First-principles data

Task: estimate the r2SCAN result for a neutral Ba vacancy in BaRuCoO5 in C2/c (32-atom cell, from the pure elements) (remark: doubtful).
Answer: formation energy E$_{f}$ 8.3 eV

Task: estimate the r2SCAN result for a neutral Se vacancy (site 3 of 4) in PbCd5Se6 in R3 (24-atom cell, from the pure elements).
Answer: formation energy E$_{f}$ 2.7 eV

Q: What does SOGGA11 give for a neutral Fe vacancy in Fe2CoSnN in P4/mmm (30-atom cell, from the pure elements) (remark: doubtful: it includes the strain energy of another functional's geometry)?
A: The formation energy E$_{f}$ is 0.1 eV.

Task: estimate the HSE06 result for a neutral H interstitial in Nb14MoIn in P4/mmm (32-atom cell, from the pure elements) (remark: doubtful: it includes the strain energy of another functional's geometry).
Answer: formation energy E$_{f}$ -0.6 eV